Computed values

With r²SCAN, we obtain for Cs3AgGe4 in Pmmn (temperature: 300) a lattice thermal conductivity in its best direction at 300 K by the Boltzmann equation in r2SCAN of 0.67 W/(m K), a lattice thermal conductivity in its worst direction at 300 K by the Boltzmann equation in r2SCAN of 0.29 W/(m K), a ratio of the best direction's lattice thermal conductivity to the worst's at 300 K by the Boltzmann equation in r2SCAN of 2.34, a mean lattice thermal conductivity with one isotope of each element at 300 K by the Boltzmann equation in r2SCAN of 0.43 W/(m K), a mean width of the phonons, as a share of their frequency, in r2SCAN at 300 K of 5.9 % and a share of the lattice thermal conductivity that is tunnelling between modes in r2SCAN at 300 K of 20 %.

Calculations on ordered W₀.₅Mo₀.₅N₂ in P6̄m2 (temperature: 300) with r²SCAN yield a lattice thermal conductivity in its best direction at 300 K by the Boltzmann equation in r2SCAN of 146.33 W/(m K), a mean lattice thermal conductivity with one isotope of each element at 300 K by the Boltzmann equation in r2SCAN of 170.09 W/(m K), a share of the heat-carrying phonons' scattering that is by four-phonon collisions at 300 K by the Boltzmann equation in r2SCAN of 1 % and a free path beyond which half of the heat is carried at 300 K by the Boltzmann equation in r2SCAN of 202.9 nm.

With r²SCAN, we obtain for sulvanite-type Cu3VTe4 in P-43m (temperature: 300) a lattice thermal conductivity in its best direction at 300 K by the Boltzmann equation in r2SCAN of 6.36 W/(m K), a mean lattice thermal conductivity with one isotope of each element at 300 K by the Boltzmann equation in r2SCAN of 6.50 W/(m K), a share of the heat-carrying phonons' scattering that is by four-phonon collisions at 300 K by the Boltzmann equation in r2SCAN of 12 % and a free path beyond which half of the heat is carried at 300 K by the Boltzmann equation in r2SCAN of 100.2 nm.

With r²SCAN, we obtain for BiScO₄ in Cmmm (temperature: 300) a lattice thermal conductivity in its best direction at 300 K by the Boltzmann equation in r2SCAN of 32.25 W/(m K), a mean lattice thermal conductivity with one isotope of each element at 300 K by the Boltzmann equation in r2SCAN of 22.86 W/(m K), a share of the heat-carrying phonons' scattering that is by four-phonon collisions at 300 K by the Boltzmann equation in r2SCAN of 4 % and a free path beyond which half of the heat is carried at 300 K by the Boltzmann equation in r2SCAN of 55.5 nm.

With r²SCAN, we obtain for rutile magnesium fluoride in P4₂/mnm (temperature: 300) a lattice thermal conductivity in its best direction at 300 K by the Boltzmann equation in r2SCAN of 29.60 W/(m K), a lattice thermal conductivity in r2SCAN at 300 K in the worst direction of 18.67 W/(m K), a ratio of the lattice thermal conductivity in r2SCAN at 300 K in the best direction to that in the worst of 1.6, a mean lattice thermal conductivity with one isotope of each element at 300 K by the Boltzmann equation in r2SCAN of 22.66 W/(m K), a mean width of the phonons, as a share of their frequency, at 300 K by the Boltzmann equation in r2SCAN of 1.2 % and a free path beyond which half of the heat is carried at 300 K by the Boltzmann equation in r2SCAN of 15.5 nm.

With r²SCAN, we obtain for YAG (YAG) a lattice thermal conductivity in its best direction at 300 K by the Boltzmann equation in r2SCAN of 9.58 W/(m K), a free path beyond which half of the heat is carried at 300 K by the Boltzmann equation in r2SCAN of 173.8 nm, a mean lattice thermal conductivity with one isotope of each element at 300 K by the Boltzmann equation in r2SCAN of 9.64 W/(m K) and a share of the heat-carrying phonons' scattering that is by four-phonon collisions at 300 K by the Boltzmann equation in r2SCAN of 2 %.

With r²SCAN, we obtain for Dy₂OS₂ in Pnma (temperature: 300) a lattice thermal conductivity in its best direction at 300 K by the Boltzmann equation in r2SCAN of 6.99 W/(m K), a mean lattice thermal conductivity with one isotope of each element at 300 K by the Boltzmann equation in r2SCAN of 4.38 W/(m K), a share of the heat-carrying phonons' scattering that is by four-phonon collisions at 300 K by the Boltzmann equation in r2SCAN of 5 % and a free path beyond which half of the heat is carried at 300 K by the Boltzmann equation in r2SCAN of 44.3 nm.

With r2SCAN+rVV10, we obtain for BaCuScS₃ in Cmcm (temperature: 300) a lattice thermal conductivity in its best direction at 300 K by the Boltzmann equation in r2SCAN of 5.05 W/(m K), a lattice thermal conductivity in r2SCAN with dispersion forces at 300 K in the worst direction of 3.02 W/(m K), a ratio of the lattice thermal conductivity in r2SCAN with dispersion forces at 300 K in the best direction to that in the worst of 1.7, a mean lattice thermal conductivity with one isotope of each element at 300 K by the Boltzmann equation in r2SCAN of 3.83 W/(m K), a mean width of the phonons, as a share of their frequency, in r2SCAN with dispersion forces at 300 K of 1.8 % and a share of the heat-carrying phonons' scattering that is by four-phonon collisions at 300 K by the Boltzmann equation in r2SCAN of 8 %.

With r2SCAN+rVV10, we obtain for K₃Ba₂Bi₃ in I4̄2m (temperature: 300) a lattice thermal conductivity in its best direction at 300 K by the Boltzmann equation in r2SCAN of 0.41 W/(m K), a lattice thermal conductivity in its worst direction at 300 K by the Boltzmann equation in r2SCAN of 0.27 W/(m K), a ratio of the best direction's lattice thermal conductivity to the worst's at 300 K by the Boltzmann equation in r2SCAN of 1.53, a mean lattice thermal conductivity with one isotope of each element at 300 K by the Boltzmann equation in r2SCAN of 0.37 W/(m K), a mean width of the phonons, as a share of their frequency, in r2SCAN with dispersion forces at 300 K of 5.0 % and a share of the lattice thermal conductivity that is tunnelling between modes in r2SCAN with dispersion forces at 300 K of 26 %.

Calculations on PbAl2O4 in Ama2 (temperature: 300) with r²SCAN yield a lattice thermal conductivity in its best direction at 300 K by the Boltzmann equation in r2SCAN of 2.94 W/(m K), a lattice thermal conductivity in its worst direction at 300 K by the Boltzmann equation in r2SCAN of 1.92 W/(m K), a ratio of the best direction's lattice thermal conductivity to the worst's at 300 K by the Boltzmann equation in r2SCAN of 1.53, a mean lattice thermal conductivity with one isotope of each element at 300 K by the Boltzmann equation in r2SCAN of 2.36 W/(m K), a mean width of the phonons, as a share of their frequency, in r2SCAN at 300 K of 2.8 % and a share of the lattice thermal conductivity that is tunnelling between modes in r2SCAN at 300 K of 15 %.

Calculations on Li₂CaSiO₄ (lithium calcium silicate) in I4̄2m (temperature: 300) with r²SCAN yield a lattice thermal conductivity in its best direction at 300 K by the Boltzmann equation in r2SCAN of 8.85 W/(m K), a mean lattice thermal conductivity with one isotope of each element at 300 K by the Boltzmann equation in r2SCAN of 7.98 W/(m K), a share of the heat-carrying phonons' scattering that is by four-phonon collisions at 300 K by the Boltzmann equation in r2SCAN of 13 % and a free path beyond which half of the heat is carried at 300 K by the Boltzmann equation in r2SCAN of 20.8 nm.

Calculations on γ-lithium thiophosphate (temperature: 300) with r²SCAN yield a lattice thermal conductivity in its best direction at 300 K by the Boltzmann equation in r2SCAN of 5.51 W/(m K), a mean lattice thermal conductivity with one isotope of each element at 300 K by the Boltzmann equation in r2SCAN of 4.66 W/(m K), a share of the heat-carrying phonons' scattering that is by four-phonon collisions at 300 K by the Boltzmann equation in r2SCAN of 15 % and a free path beyond which half of the heat is carried at 300 K by the Boltzmann equation in r2SCAN of 51.1 nm.

Calculations on Ta₃Fe₂OsSb₃ in I4̄m2 (temperature: 300) with r²SCAN yield a lattice thermal conductivity in its best direction at 300 K by the Boltzmann equation in r2SCAN of 18.90 W/(m K), a lattice thermal conductivity in r2SCAN at 300 K in the worst direction of 11.17 W/(m K), a ratio of the lattice thermal conductivity in r2SCAN at 300 K in the best direction to that in the worst of 1.7, a mean lattice thermal conductivity with one isotope of each element at 300 K by the Boltzmann equation in r2SCAN of 16.43 W/(m K), a mean width of the phonons, as a share of their frequency, at 300 K by the Boltzmann equation in r2SCAN of 0.4 % and a share of the lattice thermal conductivity that is tunnelling between modes at 300 K by the Boltzmann equation in r2SCAN of 1 %.

With r²SCAN, we obtain for MgPt(BO₃)₂ in R3̄ (temperature: 300, grain: 20) a lattice thermal conductivity in its best direction at 300 K by the Boltzmann equation in r2SCAN of 32.35 W/(m K), a lattice thermal conductivity in its worst direction at 300 K by the Boltzmann equation in r2SCAN of 16.04 W/(m K), a ratio of the best direction's lattice thermal conductivity to the worst's at 300 K by the Boltzmann equation in r2SCAN of 2.02, a mean lattice thermal conductivity with one isotope of each element at 300 K by the Boltzmann equation in r2SCAN of 27.64 W/(m K), a mean width of the phonons, as a share of their frequency, at 300 K by the Boltzmann equation in r2SCAN of 0.6 % and a free path beyond which half of the heat is carried at 300 K by the Boltzmann equation in r2SCAN of 95.2 nm.

Calculations on jadeite (NaAlSi2O6) in C2/c with r²SCAN yield a lattice thermal conductivity in its best direction at 300 K by the Boltzmann equation in r2SCAN of 11.13 W/(m K), a free path beyond which half of the heat is carried at 300 K by the Boltzmann equation in r2SCAN of 32.8 nm, a mean lattice thermal conductivity with one isotope of each element at 300 K by the Boltzmann equation in r2SCAN of 8.91 W/(m K) and a share of the heat-carrying phonons' scattering that is by four-phonon collisions at 300 K by the Boltzmann equation in r2SCAN of 10 %.

Calculations on IrPS in Pmn2₁ (temperature: 300) with r²SCAN yield a lattice thermal conductivity in its best direction at 300 K by the Boltzmann equation in r2SCAN of 73.61 W/(m K), a lattice thermal conductivity in its worst direction at 300 K by the Boltzmann equation in r2SCAN of 38.95 W/(m K), a ratio of the best direction's lattice thermal conductivity to the worst's at 300 K by the Boltzmann equation in r2SCAN of 1.89, a mean lattice thermal conductivity with one isotope of each element at 300 K by the Boltzmann equation in r2SCAN of 56.52 W/(m K), a mean width of the phonons, as a share of their frequency, at 300 K by the Boltzmann equation in r2SCAN of 0.2 % and a share of the lattice thermal conductivity that is tunnelling between modes at 300 K by the Boltzmann equation in r2SCAN of 0.0 %.

Calculations on scheelite-type lead tungstate (temperature: 300) with r²SCAN yield a lattice thermal conductivity in its best direction at 300 K by the Boltzmann equation in r2SCAN of 1.56 W/(m K), a lattice thermal conductivity in its worst direction at 300 K by the Boltzmann equation in r2SCAN of 1.46 W/(m K), a ratio of the best direction's lattice thermal conductivity to the worst's at 300 K by the Boltzmann equation in r2SCAN of 1.07, a mean lattice thermal conductivity with one isotope of each element at 300 K by the Boltzmann equation in r2SCAN of 1.53 W/(m K), a mean width of the phonons, as a share of their frequency, at 300 K by the Boltzmann equation in r2SCAN of 3.9 % and a share of the lattice thermal conductivity that is tunnelling between modes at 300 K by the Boltzmann equation in r2SCAN of 21 %.

Calculations on DyBiThO₂ in P4/nmm (temperature: 300) with r²SCAN yield a lattice thermal conductivity in its best direction at 300 K by the Boltzmann equation in r2SCAN of 7.28 W/(m K), a mean lattice thermal conductivity with one isotope of each element at 300 K by the Boltzmann equation in r2SCAN of 5.62 W/(m K), a share of the heat-carrying phonons' scattering that is by four-phonon collisions at 300 K by the Boltzmann equation in r2SCAN of 8 % and a free path beyond which half of the heat is carried at 300 K by the Boltzmann equation in r2SCAN of 19.6 nm.

Calculations on ζ-niobium pentoxide (temperature: 300) with r²SCAN yield a lattice thermal conductivity in its best direction at 300 K by the Boltzmann equation in r2SCAN of 8.46 W/(m K), a lattice thermal conductivity in r2SCAN at 300 K in the worst direction of 5.36 W/(m K), a ratio of the lattice thermal conductivity in r2SCAN at 300 K in the best direction to that in the worst of 1.6, a mean lattice thermal conductivity with one isotope of each element at 300 K by the Boltzmann equation in r2SCAN of 6.99 W/(m K), a mean width of the phonons, as a share of their frequency, in r2SCAN at 300 K of 2.1 % and a share of the lattice thermal conductivity that is tunnelling between modes at 300 K by the Boltzmann equation in r2SCAN of 8 %.

Calculations on Ca2Sn3O8 in C2/m with r²SCAN yield a lattice thermal conductivity in its best direction at 300 K by the Boltzmann equation in r2SCAN of 12.78 W/(m K), a free path beyond which half of the heat is carried at 300 K by the Boltzmann equation in r2SCAN of 67.9 nm, a mean lattice thermal conductivity with one isotope of each element at 300 K by the Boltzmann equation in r2SCAN of 10.66 W/(m K) and a share of the heat-carrying phonons' scattering that is by four-phonon collisions at 300 K by the Boltzmann equation in r2SCAN of 3 %.

With r²SCAN, we obtain for AlRhO₃ in P6₃/mmc (temperature: 300, grain: 20) a lattice thermal conductivity in its best direction at 300 K by the Boltzmann equation in r2SCAN of 102.90 W/(m K), a lattice thermal conductivity in its worst direction at 300 K by the Boltzmann equation in r2SCAN of 49.98 W/(m K), a ratio of the best direction's lattice thermal conductivity to the worst's at 300 K by the Boltzmann equation in r2SCAN of 2.06, a mean lattice thermal conductivity with one isotope of each element at 300 K by the Boltzmann equation in r2SCAN of 85.35 W/(m K), a mean width of the phonons, as a share of their frequency, at 300 K by the Boltzmann equation in r2SCAN of 0.5 % and a share of the lattice thermal conductivity that is tunnelling between modes at 300 K by the Boltzmann equation in r2SCAN of 0.0 %.

With r2SCAN+rVV10, we obtain for PbTm₂Se₄ in Pnma (temperature: 300) a lattice thermal conductivity in its best direction at 300 K by the Boltzmann equation in r2SCAN of 1.00 W/(m K), a mean lattice thermal conductivity with one isotope of each element at 300 K by the Boltzmann equation in r2SCAN of 0.67 W/(m K), a share of the heat-carrying phonons' scattering that is by four-phonon collisions at 300 K by the Boltzmann equation in r2SCAN of 20 % and a free path beyond which half of the heat is carried at 300 K by the Boltzmann equation in r2SCAN of 4.1 nm.

Calculations on NiSi₃P₄ in P4̄3m (temperature: 300) with r²SCAN yield a lattice thermal conductivity in its best direction at 300 K by the Boltzmann equation in r2SCAN of 49.11 W/(m K), a lattice thermal conductivity in its worst direction at 300 K by the Boltzmann equation in r2SCAN of 49.11 W/(m K), a ratio of the best direction's lattice thermal conductivity to the worst's at 300 K by the Boltzmann equation in r2SCAN of 1.00, a mean lattice thermal conductivity with one isotope of each element at 300 K by the Boltzmann equation in r2SCAN of 51.19 W/(m K), a mean width of the phonons, as a share of their frequency, at 300 K by the Boltzmann equation in r2SCAN of 0.4 % and a share of the lattice thermal conductivity that is tunnelling between modes at 300 K by the Boltzmann equation in r2SCAN of 1 %.

With r²SCAN, we obtain for NaCaLaF₆ in P3 (temperature: 300) a lattice thermal conductivity in its best direction at 300 K by the Boltzmann equation in r2SCAN of 2.77 W/(m K), a lattice thermal conductivity in its worst direction at 300 K by the Boltzmann equation in r2SCAN of 2.00 W/(m K), a ratio of the best direction's lattice thermal conductivity to the worst's at 300 K by the Boltzmann equation in r2SCAN of 1.39, a mean lattice thermal conductivity with one isotope of each element at 300 K by the Boltzmann equation in r2SCAN of 2.26 W/(m K), a mean width of the phonons, as a share of their frequency, at 300 K by the Boltzmann equation in r2SCAN of 3.8 % and a share of the lattice thermal conductivity that is tunnelling between modes at 300 K by the Boltzmann equation in r2SCAN of 18 %.